Calculated properties

[LAK on r2SCAN geometries] amorphous indium gallium zinc oxide with an atomic ratio of In:Ga:Zn = 3:1:1, In atom (bonded to 5 O at 2.00 to 2.25 Å), defect-free, quenched sample 7 (remark: such values missed their lab check, which had only other elements; a learned potential made the glass): ¹¹⁵In NQCC (C_Q) = -236 MHz
[r2SCAN] amorphous In-Zn oxide (In:Zn = 1:1), In atom (bonded to 6 O; 3.99 Å from the defect) at interstitial H (charge -1; as H on metal; nearest metals Zn at 1.6 Å, In at 1.9 Å, Zn at 2.2 Å, In at 3.2 Å and In at 3.2 Å) (remark: such values missed their lab check, which had only other elements; a learned potential made the glass; usually not the lowest form at this charge): ¹¹⁵In NQCC (C_Q) = -174 MHz, quadrupolar asymmetry = 0.24
[HSE06 on r2SCAN geometries] amorphous indium gallium zinc oxide with an atomic ratio of In:Ga:Zn = 3:2:1, In atom (with a share of the trapped electrons; neighbours O at 2.16, 2.17, 2.21, 2.22 and 2.28 Å; nearest metal In at 2.92 Å; 4.47 Å from the defect) at interstitial H (charge -1; as a hydroxyl; nearest metals Ga at 2.3 Å, Ga at 2.5 Å, In at 2.6 Å, In at 3.1 Å and In at 3.2 Å) (remark: such values missed their lab check, which had only other elements; a learned potential made the glass; metals trap two of the electrons, and in HSE06 such forms are almost never as stable as charge +1; includes a lasting rearrangement of the glass): ¹¹⁵In NQCC (C_Q) = -103 MHz, quadrupolar asymmetry = 0.70
[HSE06 on r2SCAN geometries] amorphous indium gallium zinc oxide with an atomic ratio of In:Ga:Zn = 4:1:1, In atom (bonded to 6 O; 3.32 Å from the defect) at an O vacancy with one H 4.1 Å away (charge -1; as H on metal; the missing O was bonded to 3 In and 1 Ga; the metals nearest to the vacant site are In at 1.6 Å, In at 1.7 Å, In at 2.5 Å, In at 3.3 Å and In at 3.4 Å) (remark: such values missed their lab check, which had only other elements; a learned potential made the glass; it may ionize in a larger cell; metals trap two of the electrons, and in HSE06 such forms are almost never as stable as charge +1): ¹¹⁵In NQCC (C_Q) = 288 MHz
[LAK on r2SCAN geometries] amorphous In-Zn oxide (In:Zn = 2:1), In atom (bonded to 6 O; 3.84 Å from the defect) at interstitial H (charge +1; as a hydroxyl; nearest metals Zn at 2.3 Å, In at 2.6 Å, In at 2.7 Å, In at 2.7 Å and In at 2.8 Å) (remark: such values missed their lab check, which had only other elements; a learned potential made the glass; the structure isn't a minimum in HSE06): ¹¹⁵In NQCC (C_Q) = -175 MHz
[HSE06 on r2SCAN geometries] amorphous oxide of In and Zn in the atomic ratio 5:1, In atom (bonded to 6 O; 3.45 Å from the defect) at interstitial H (charge -1; as a hydroxyl; nearest metals Zn at 2.6 Å, In at 2.6 Å, In at 2.7 Å, In at 2.8 Å and In at 2.8 Å) (remark: such values missed their lab check, which had only other elements; a learned potential made the glass; it may ionize in a larger cell; metals trap two of the electrons, and in HSE06 such forms are almost never as stable as charge +1; includes a lasting rearrangement of the glass; the sign means little, as η is near 1): ¹¹⁵In NQCC (C_Q) = 153 MHz
[r2SCAN] amorphous oxide of In and Ga in the atomic ratio 3:1, In atom (bonded to 5 O and 2 H; to 6 O without the defect; 1.86 Å from the defect) at an O vacancy holding two H (charge 0; as two H on metals; the missing O was bonded to 3 In and 1 Ga; nearest metals In at 2.1 Å, Ga at 2.2 Å, In at 2.3 Å, In at 2.4 Å and In at 3.3 Å) (remark: such values missed their lab check, which had only other elements; a learned potential made the glass; the sign means little, as η is near 1): ¹¹⁵In NQCC (C_Q) = -111 MHz, quadrupolar asymmetry = 0.96
[LAK on r2SCAN geometries] amorphous indium gallium zinc oxide with an atomic ratio of In:Ga:Zn = 10:1:1, In atom (with a share of the trapped electrons; neighbours O at 2.07, 2.09 and 2.20 Å; nearest metal In at 2.86 Å; 1.93 Å from the defect) at an O vacancy (charge 0; the missing O was bonded to 4 In; nearest metals In at 1.5 Å, In at 1.9 Å, In at 2.4 Å, In at 2.6 Å and In at 3.7 Å) (remark: such values missed their lab check, which had only other elements; a learned potential made the glass; includes a lasting rearrangement of the glass): ¹¹⁵In NQCC (C_Q) = 245 MHz, quadrupolar asymmetry = 0.87
[LAK on r2SCAN geometries] amorphous indium gallium zinc oxide with an atomic ratio of In:Ga:Zn = 2:1:1, In atom (bonded to 5 O; 3.57 Å from the defect) at an O vacancy with one H 2.6 Å away (charge -1; as H on metal; the missing O was bonded to 1 In, 1 Ga and 2 Zn; the metals nearest to the vacant site are Ga at 1.6 Å, In at 1.7 Å, Zn at 2.2 Å, Zn at 2.3 Å and Zn at 3.6 Å) (remark: such values missed their lab check, which had only other elements; a learned potential made the glass; metals trap two of the electrons, and in HSE06 such forms are almost never as stable as charge +1; the sign means little, as η is near 1): ¹¹⁵In NQCC (C_Q) = -277 MHz
[HSE06 on r2SCAN geometries] amorphous oxide of In and Zn in the atomic ratio 1:2, In atom (bonded to 6 O; to 5 O without the defect; 3.39 Å from the defect) at interstitial H (charge -1; as H on metal; nearest metals Zn at 1.8 Å, In at 2.0 Å, In at 2.1 Å, Zn at 2.9 Å and Zn at 2.9 Å) (remark: such values missed their lab check, which had only other elements; a learned potential made the glass; usually not the lowest form at this charge; includes a lasting rearrangement of the glass): ¹¹⁵In NQCC (C_Q) = -143 MHz
[r2SCAN] amorphous In-Zn oxide (In:Zn = 1:3), In atom (bonded to 5 O; 3.41 Å from the defect) at two interstitial H from a split H2 (charge 0; as one H on metal and a hydroxyl; the metals nearest to either H are Zn at 1.6 Å, Zn at 1.7 Å, Zn at 2.5 Å, Zn at 2.5 Å and In at 2.7 Å) (remark: such values missed their lab check, which had only other elements; a learned potential made the glass; includes a lasting rearrangement of the glass): ¹¹⁵In NQCC (C_Q) = 226 MHz, quadrupolar asymmetry = 0.77
[r2SCAN with semicore states] amorphous In-Ga oxide (In:Ga = 1:2), In atom (bonded to 6 O at 2.05 to 2.30 Å), defect-free, quenched sample 6 (remark: such values missed their lab check, which had only other elements; a learned potential made the glass): ¹¹⁵In NQCC (C_Q) = -200 MHz
[HSE06 on r2SCAN geometries] amorphous indium gallium zinc oxide with an atomic ratio of In:Ga:Zn = 3:1:2, In atom (neighbours O at 2.14, 2.23, 2.24, 2.24 and 2.42 Å; H at 1.81 Å; nearest metal Zn at 3.01 Å; 1.8 Å from the defect) at an O vacancy with one H 2.1 Å away (charge -1; as H on metal; the missing O was bonded to 3 In; the metals nearest to the vacant site are In at 1.8 Å, In at 2.1 Å, In at 2.5 Å, In at 3.7 Å and In at 3.7 Å) (remark: such values missed their lab check, which had only other elements; a learned potential made the glass; the structure isn't a minimum in HSE06; it may ionize in a larger cell; metals trap two of the electrons, and in HSE06 such forms are almost never as stable as charge +1): ¹¹⁵In NQCC (C_Q) = 322 MHz, quadrupolar asymmetry = 0.51
[LAK on r2SCAN geometries] amorphous In-Ga oxide (In:Ga = 1:5), In atom (bonded to 6 O; 3.69 Å from the defect) at interstitial H (charge -1; as H on metal; nearest metals Ga at 1.5 Å, In at 2.2 Å, Ga at 2.7 Å, Ga at 3.1 Å and Ga at 3.2 Å) (remark: such values missed their lab check, which had only other elements; a learned potential made the glass; usually not the lowest form at this charge): ¹¹⁵In NQCC (C_Q) = 233 MHz
[HSE06 on r2SCAN geometries] amorphous indium gallium zinc oxide with an atomic ratio of In:Ga:Zn = 2:1:3, In atom (bonded to 6 O; 3.70 Å from the defect) at an O vacancy (charge +2; the missing O was bonded to 2 Ga and 2 Zn; nearest metals Ga at 2.1 Å, Zn at 2.2 Å, Zn at 2.4 Å, Ga at 2.4 Å and Zn at 3.2 Å) (remark: such values missed their lab check, which had only other elements; a learned potential made the glass): ¹¹⁵In NQCC (C_Q) = 72 MHz
[LAK on r2SCAN geometries] amorphous indium gallium zinc oxide with an atomic ratio of In:Ga:Zn = 5:1:6, In atom (bonded to 6 O; 3.80 Å from the defect) at an O vacancy with one H 3.3 Å away (charge -1; as H on metal; the missing O was bonded to 2 In and 2 Zn; the metals nearest to the vacant site are In at 1.6 Å, Zn at 1.8 Å, Zn at 2.0 Å, Zn at 2.3 Å and Zn at 3.6 Å) (remark: such values missed their lab check, which had only other elements; a learned potential made the glass; it may ionize in a larger cell; metals trap two of the electrons, and in HSE06 such forms are almost never as stable as charge +1; the sign means little, as η is near 1): ¹¹⁵In NQCC (C_Q) = 167 MHz